First-principles data

vdW-DF-cx gives GeSb2SeTe3 in R3m (remark: doubtful) an electron effective mass m* of 0.12 m0.

In experiments on CsCl (Pm-3m), the ionisation energy is 7.71 eV (photoelectric threshold). PBEsol+D3(BJ) gives a rock-salt cesium chloride(110) slab in Fm-3m, cubic (slab thickness = 7.3 Å) an IP of 5.19 eV.

PBEsol predicts that the (001) surface of W2MoSi4Ge2 in C2 (20.1 Å film) has an electron work function of 4.47 eV.

LAK gives monoclinic In<sub>3</sub>Ga<sub>3</sub>AsSb<sub>5</sub> in Cm, monoclinic (remark: doubtful: it includes the strain energy of another functional's geometry) an enthalpy of formation of -0.29 eV atom⁻¹.

PBEsol gives an orthorhombic ordered Sc<sub>0.5</sub>Ga<sub>0.5</sub>N(010) slab in Pmmn, orthorhombic (slab thickness = 9.0 Å) an electron affinity χ of 2.74 eV.

PBEsol predicts that triclinic ordered NbAs<sub>0.875</sub>P<sub>0.125</sub> in P1, triclinic (remark: doubtful: it includes the strain energy of another functional's geometry) has a NbP–NbAs mixing energy (I41md endmembers as reference) of 3.342 meV/atom.

PBE gives a thin (010)-oriented layer of NbMo (approx. thickness: 9 Å, orientation: {110} (parent cubic basis), substitution: Ti for outermost Mo) a density of states within about 0.2 eV of the Fermi energy of 1.425 states/eV per atom.

PBEsol gives the (001) facet of cubic SnTe<sub>2</sub> (tin ditelluride) in Pa-3, cubic (slab thickness = 3.7 Å) (remark: doubtful) an electron work function of 4.20 eV.

PET-MAD-S 1.6 (machine-learned potential) predicts that monoclinic Cd<sub>3</sub>SSe<sub>2</sub> in Cm, monoclinic has a cell volume per atom of 27.6 Å^3/atom.

PBEsol predicts that a monoclinic Ge<sub>3</sub>STe<sub>2</sub>(010) slab in Cm, monoclinic (slab thickness = 4.0 Å) has an electron affinity χ of 3.99 eV.

PBE predicts that a monoclinic ordered GaP<sub>0.8</sub>As<sub>0.2</sub>(010) slab in Cm, monoclinic (slab thickness = 7.9 Å) has a surface formation energy of 0.69 J/m^2.

PBE predicts that Br<sub>Te</sub> in rhombohedral ordered Sn<sub>0.5</sub>Ge<sub>0.5</sub>Se<sub>0.5</sub>Te<sub>0.5</sub> in R3m, rhombohedral (substituted fraction x = 1/7) has a cell parameter a of 4.215 Å, a c-axis length of 22.29 Å, a mean dopant–neighbour distance over the 3 closest atoms of 3.022 Å and a change in cell volume per atom of -0.433 %.